[MACE-MPA-0 (machine-learned potential)] MnRuBi4 (P2/m): isotropic shear modulus μ (Hill approximation) = 26.06 GPa, Young's modulus E in the Hill approximation = 67.98 GPa, highest zone-center phonon frequency of the computed cell = 182.3 cm⁻¹, Poisson's ratio from the Hill-averaged bulk and shear moduli = 0.304, longitudinal wave velocity of the polycrystalline aggregate = 2.932 km s⁻¹, transverse acoustic velocity vT in polycrystalline form = 1.556 km s⁻¹
[DFT-r2SCAN] MgLaNO (Pmc2₁), Al_Mg, 1 in every 8 substituted: substitution energy = -0.3 eV
[DFT-PBEsol] Mn₂Bi₃, (0001)-oriented slab, thickness of about 9 Å, with substitution of the outermost Mn by Cr: electron work function = 3.7 eV
[PET-OMat-S (machine-learned potential)] Ta₂WN₃ (P6̄m2), (112̄0) slab, thickness t = 4.4 Å: γ_surf = 2.3 J m⁻²
[DFT-HSE06] InSbSe₂ (R3̄m), Br_Se, 1 in every 14 substituted: calculated HOMO-LUMO energy gap ΔEHL = 0.000 eV
[r2SCAN+D3(BJ)] Zr4MoIn3 (P4/mmm), neutral Zr vacancy (12-fold site), 32-atom cell, from the pure elements: formation energy E_f = 1.2 eV
[DFT (LDA)] ScSbS₃ (P2₁/m): calculated band gap = 0.6 eV
[DFT-r2SCAN] GeSi₇C₇Sn (Cm): average DOS within approximately ±0.4 eV of the Fermi level = 0.073 states/eV per atom
[DFT-PBEsol] chalcopyrite CuAlSe2 (I-42d), Sn substituting for Se, 1 in 16: substitution energy = 2.9 eV
[DFT-r2SCAN] CdSn₄Se₅ (I4/mmm): mean atomic volume = 27 Å³/atom
[r2SCAN-L] RbO8 (C2/m), neutral O vacancy (3-fold site), 36-atom cell (remark: doubtful: the average over energy may be far from the value at the Fermi level itself, and can even change the other way): average DOS within approximately ±0.4 eV of the Fermi level = 0.423 states/eV per atom
[r2SCAN+rVV10] cadmium(II) oxide (CdO) (I4/mcm), (101) slab, thickness t = 8.0 Å: E_vac − E_VBM = 5.4 eV